{"compound": "RhAuCu₂", "space_group": "P4/mmm", "method": "PET-OMAD-S (machine-learned potential)", "lowest optical phonon at the zone centre (negative if imaginary) [cm⁻¹]": 82.01}
{"compound": "La₂CrGa₆", "space_group": "Fm3̄m", "system": "neutral La monovacancy, 36-atom cell", "method": "DFT-r2SCAN", "remark": "not the ground state; doubtful", "net spin moment of the cell [μB]": 8.972, "largest spin moment on one atom [μB]": 2.752}
{"compound": "TiCoCuSn", "space_group": "F4̄3m", "system": "Bi substitutional on Sn, 1 in 8", "method": "DFT-PBEsol", "computed gap between filled and empty levels [eV]": 0.000}
{"compound": "ZrTiSe2Te2", "system": "Ta substituting for Zr in a sheet, 1 in 12", "method": "DFT (LDA)", "remark": "doubtful", "net spin moment of the cell [μB]": 1, "largest spin moment on one atom [μB]": 0.102}
{"compound": "CaNi₂P₄", "space_group": "Fddd", "method": "DFT-r2SCAN", "computed band gap [eV]": 0.00}
{"compound": "Co2PtNi2", "space_group": "R-3m", "system": "(10-11) surface, 6.7 Å film", "method": "r²SCAN+rVV10", "density of states within about 0.2 eV of the Fermi level [states/eV per atom]": 0.971, "spin polarisation near the Fermi level [%]": -66.49, "largest spin moment on one atom [μB]": 2.161}
{"compound": "Ru₂CoAl₃", "space_group": "P4/nmm", "method": "SevenNet-0 (machine-learned potential)", "elastic constant C44 [GPa]": 68.63, "Poisson's ratio (Hill average)": 0.358, "longitudinal speed of sound in a polycrystal [km/s]": 6.045, "transverse speed of sound in a polycrystal [km/s]": 2.843, "elastic Debye temperature [K]": 405.2}
{"compound": "Hf2GaC", "space_group": "R3m", "system": "neutral Ga-on-C antisite, 28-atom cell", "method": "DFT (LDA)", "density of states within about 0.4 eV of the Fermi level [states/eV per atom]": 0.430}
{"compound": "BaPdO₃ (100) surface", "space_group": "C2/m", "system": "4.9 Å film", "method": "PBEsol+DMFT", "largest lasting moment of a d shell in the paramagnet [μB]": 0.000, "largest instantaneous moment of a d shell [μB]": 1.108}
{"compound": "Rh2AgSe4", "space_group": "I41/amd", "method": "DFT-r2SCAN", "lattice constant a [Å]": 7.477, "lattice constant c [Å]": 10.59}
{"compound": "In₂Ga₅Sb₇", "space_group": "R3m", "system": "neutral In monovacancy (site 2 of 2), 42-atom cell, from the pure elements", "method": "r²SCAN+D3(BJ)-ATM", "remark": "doubtful: it includes the strain energy of another functional's geometry", "formation energy [eV]": 2.02}
{"compound": "MnFe₄ (010) surface", "space_group": "Fmmm", "system": "7.8 Å film", "method": "DFT-PBEsol", "remark": "doubtful", "work function [eV]": 4.93}